We ran HSE06 on calcium hopping between interstitial positions in GaN (path: the lowest for long-range travel within one plane, charge +2) (remark: not checked against measurements) and found that its activation barrier for hopping is 1.32 eV, its pressure derivative of the migration barrier, dE_m/dP is 2.0 Å³, its dE_m/dε for in-plane biaxial strain, (001) plane (ε > 0 in tension) is 227 meV/%, its minimum strain derivative of the migration barrier over orientations, uniaxial stress along [100] (tensile strain positive) is 76 meV/% and its highest change in migration barrier per unit tensile strain over all orientations, uniaxial stress along [100] is 78 meV/%.
When a stack of Si3N4 on GaN(1-100) (interface number 1) is calculated with HSE06 (remark: one small model of the interface; this method missed its lab check), the VBO (VBM of GaN minus VBM of amorphous Si3N4) is -0.68 eV and the conduction band minimum of amorphous Si3N4 relative to the GaN conduction band minimum is 1.91 eV.
When the reaction Ti(HN(CH3)2)(N(CH3)2)(NH2)* → Ti(N(CH3)2)(NH2)* + HN(CH3)2* on N/Ti-terminated TiN(100) is calculated with optB88-vdW//rev-vdW-DF2 (remark: this method puts whole depositions too far uphill), the ΔE of reaction with adsorbates at infinite separation is -0.04 eV.
When the reaction O-H* + GaMe3 → O-GaMe2* + CH4 (first ligand exchange) on hydroxylated monoclinic ZrO2(-111), with 2.3 terminal OH, 2.3 bridging OH and 2.3 H2O per nm² (1.33 nm² simulation cell) is calculated with transition-state theory on RPBE//r2SCAN+rVV10 (remark: r2SCAN+rVV10 missed its lab check on barriers), the decadic logarithm of the rate per available site in 1/s, from the gas phase over the barrier, at 1 Torr and 100 °C is -10.5, the decadic logarithm of the rate per available site in 1/s, from the gas phase over the barrier, at 1 Torr and 200 °C is -8.4, the decadic logarithm of the rate per available site in 1/s, from the gas phase over the barrier, at 1 Torr and 300 °C is -7.0 and the decadic logarithm of the rate per available site in 1/s, from the gas phase over the barrier, at 1 Torr and 400 °C is -6.0.
When Al,Nb co-doped antipolar orthorhombic Pbca ZrO2 with 12.5% Al and 12.5% Nb on the cation sites (no applied stress, one SQS realization with cell contents Zr24Al4Nb4O64) is calculated with r2SCAN+rVV10, the effective coordination number (ECN) of Al is 5.1, the average length of bonds to Al is 1.941 Å, the effective coordination number (ECN) of Zr is 6.8, the average length of bonds to Zr is 2.140 Å, the effective coordination number (ECN) of Nb is 6.5 and the average length of bonds to Nb is 2.043 Å.
We ran r2SCAN ΔSCF on an O atom (of a hydroxyl; neighbours Ga at 1.89 Å (which has 4 O), In at 2.28 Å (6 O); H at 0.971 Å; 0.97 Å from the defect) at an O vacancy holding two H (charge +2; as one H on metal and a hydroxyl; the missing O was bonded to 1 In and 2 Ga; nearest metals Ga at 1.8 Å, Ga at 1.9 Å, In at 2.4 Å, Ga at 3.4 Å and In at 3.8 Å) in amorphous indium gallium oxide with an atomic In:Ga ratio of 1:1 (remark: a learned potential made the glass; without the cell's charged background, about 0.2 eV higher per unit of positive charge) and found that its oxygen 1s core-level binding energy minus its mean value in the film without defects is 1.39 eV.
When a Ge dangling bond (backed by three Ge) near the interface of HfO2 on Ge(001) (0.7 Å into the Ge from interface 2, the lower (001) face of Ge against HfO2, total charge +1, reaction: Ge-H + H on an anion → bare Ge + H2) is calculated with HSE06 (remark: one path at one site in one model; the H2 is bound to the site; a doubtful saddle; no saddle lies above both ends; not checked against measurements), the E_a,fwd is 2.43 eV.
When the gas-phase reaction PH2(NHMe) → PH2 + NHMe is calculated with ωB97M-V//PBE0-D3(BJ) (remark: not checked against measurements), the bond dissociation enthalpy at 298 K is 305.9 kJ/mol, the G(products) − G(reactants) at 298 K and 1 bar is 257 kJ/mol, the G(products) − G(reactants) at 500 K and 1 bar is 223 kJ/mol and the G(products) − G(reactants) at 700 K and 1 bar is 190 kJ/mol.
When a C atom (bonded to H, 2 C and Co; one of 5 alike) of intact adsorbed CoCp(CO)2 on bare C54-TiSi2(001) (coverage 0.64 per nm²) is calculated with PBEsol ΔSCF on r2SCAN+rVV10 geometries (remark: its lab check passed, but had no case like this; the thin slab distorts; the surface is metastable, as it has a lower form; at best metastable, as a reacted form is lower; a bond of the surface opens), the C 1s core-level binding energy relative to E_F (calibrated against one experimental peak) is 284.90 eV.
We ran r2SCAN+rVV10 on La-doped m-Hf0.5Zr0.5O2 (P21/c), 6.25 cat% La, with 1.56% compensating O vacancies (coherent with the (001) plane of the polar phase at +2% biaxial strain, in its own most stable orientation, one SQS supercell (Hf15Zr15La2O63)) and found that its effective coordination number (ECN) of O is 3.3 and its average length of bonds to O is 2.139 Å.
We ran RPBE//rev-vdW-DF2 on F/γ-TiAl(110) (Al-terminated) (periodic surface cell of 1.37 square nanometres) (remark: not checked against measurements; lies above a mixture of thinner and denser layers in rev-vdW-DF2) and found that its average formation energy per adsorbate with respect to F2 gas, 4.4 adsorbates/nm² is -4.02 eV.
We ran rev-vdW-DF2//r2SCAN+rVV10 on GaEt3 adsorbed on bare Si0.5Ge0.5(100), with buckled dimers (p(2×2)) (coverage 0.82 per nm², reacted: split into GaC4H10 (on Ge) and C2H5 (on Si), 1 Ga-C bond opened) (remark: the same calculation in r2SCAN+rVV10 missed its lab check; one random arrangement of the alloy; other products may be lower) and found that its reactive adsorption energy relative to the gas-phase molecule (negative = exothermic) is -2.54 eV.